Simulation summary

perovskite CuSeO3 (Pnma), (110) surface plane, O-terminated, with Se, O, O and 2 Cu beneath by r2SCAN meta-GGA -> surface energy γ 0.52 J/m²
Al3Tb2Si2 (C2/m), (001) surface plane, Si-terminated, with Tb beneath by r2SCAN meta-GGA -> surface energy γ 1.28 J/m²